HSE06 gives Ca2TaMoO6 (#14) a largest atomic moment of 1.63 μB, a magnetisation of 0.00 T and a lead of parallel spins over the best other order of -27 meV per magnetic atom.